Computed values

Calculations on BiCd2VO6 [#36] with r²SCAN yield a STH level depth of 0.84 eV and a self-trapping energy for holes of 0.299 eV. With r²SCAN, we obtain for Ca2CdS3 [#43] a STH level depth of 1.02 eV and a self-trapping energy for holes of 0.31 eV. Calculations on InPO4·H2O [#2] with r²SCAN yield a STH level depth of 2.51 eV and a self-trapping energy for holes of 1.07 eV. Calculations on C6H10O2N2·H2O [#2] with r2SCAN+rVV10 yield a STH level depth of 0.92 eV and a self-trapping energy for holes of 0.349 eV. With r²SCAN, we obtain for Ba3Hf2O7 [I4/mmm] a STH level depth of 1.46 eV, a self-trapping energy for holes of 0.48 eV and an O-centered hole polaron level depth of 1.46 eV. With r2SCAN+rVV10, we obtain for calcium chromate(VI) [#141] a STH level depth of 0.95 eV and a self-trapping energy for holes of 0.358 eV. Calculations on zinc orthosilicate [#122] with r2SCAN+rVV10 yield a STH level depth of 1.50 eV and a self-trapping energy for holes of 0.45 eV. Calculations on hafnium orthosilicate [#141] with r²SCAN yield a STH level depth of 1.35 eV and a self-trapping energy for holes of 0.363 eV. Calculations on yttrium heptatantalate [#188] with r²SCAN yield a STH level depth of 1.99 eV and a self-trapping energy for holes of 0.735 eV. With r²SCAN, we obtain for ZrSnO4 [#65] a STH level depth of 1.45 eV and a self-trapping energy for holes of 0.341 eV. With r²SCAN, we obtain for alpha-lead(II) orthovanadate a STH level depth of 1.12 eV, a self-trapping energy for holes of 0.33 eV and an O-centered hole polaron level depth of 0.00 eV. Calculations on Sr5Ag2O8 [#139] with r²SCAN yield a STH level depth of 0.81 eV and a self-trapping energy for holes of 0.307 eV. Calculations on SbO(PO4) [#15] with r²SCAN yield a STH level depth of 2.31 eV and a self-trapping energy for holes of 0.96 eV. Calculations on Pb3TiO5 [#4] with r²SCAN yield a STH level depth of 1.01 eV, a self-trapping energy for holes of 0.24 eV and an O-centered hole polaron level depth of 0.00 eV. Calculations on KLiZnS2 [#119] with r²SCAN yield a STH level depth of 0.64 eV and a self-trapping energy for holes of 0.085 eV. With r²SCAN, we obtain for lanthanum heptatantalate [#188] a STH level depth of 1.88 eV and a self-trapping energy for holes of 0.693 eV. Calculations on Bi2MgTiO6 [R3] with r2SCAN+rVV10 yield a STH level depth of 1.25 eV and a self-trapping energy for holes of 0.52 eV. With r²SCAN, we obtain for lead tetraborate [#31] a STH level depth of 1.71 eV and a self-trapping energy for holes of 0.31 eV. With r²SCAN, we obtain for Li2CaSiO4 [I-42m] a STH level depth of 2.28 eV and a self-trapping energy for holes of 0.73 eV. Calculations on CsHf2Sb3O12 [#167] with r²SCAN yield a STH level depth of 3.08 eV and a self-trapping energy for holes of 1.312 eV. Calculations on ordered In0.75Ga1.25O3 [#230] with r²SCAN yield a STH level depth of 2.33 eV and a self-trapping energy for holes of 0.746 eV. Calculations on potassium strontium orthovanadate [#62] with r²SCAN yield a STH level depth of 2.25 eV, a self-trapping energy for holes of 0.76 eV and an O-centered hole polaron level depth of 2.25 eV. Calculations on erbium(III) selenite [#2] with r²SCAN yield a STH level depth of 2.00 eV and a self-trapping energy for holes of 0.843 eV. With r²SCAN, we obtain for RbHf2(AsO4)3 [#167] a STH level depth of 2.42 eV and a self-trapping energy for holes of 0.844 eV. Calculations on double perovskite barium indium niobate with r²SCAN yield a STH level depth of 1.48 eV and a self-trapping energy for holes of 0.407 eV. With r²SCAN, we obtain for o-hafnium dioxide [#29] a STH level depth of 1.63 eV, a self-trapping energy for holes of 0.57 eV and an O-centered hole polaron level depth of 1.63 eV. Calculations on Bi2Al4O9 [Pbam] with r²SCAN yield a STH level depth of 1.74 eV and a self-trapping energy for holes of 0.55 eV. With r²SCAN, we obtain for Bi4O7 [#2] a STH level depth of 0.99 eV and a self-trapping energy for holes of 0.41 eV. With r²SCAN, we obtain for BaSr2(PO4)2 [#166] a STH level depth of 2.33 eV and a self-trapping energy for holes of 0.90 eV. Calculations on MgSb2O4 [#135] with r²SCAN yield a STH level depth of 0.93 eV and a self-trapping energy for holes of 0.184 eV. Calculations on beta-calcium tetraborate with r²SCAN yield a STH level depth of 2.63 eV and a self-trapping energy for holes of 1.11 eV. Calculations on La3ScO6 [#148] with r²SCAN yield a STH level depth of 1.58 eV and a self-trapping energy for holes of 0.50 eV.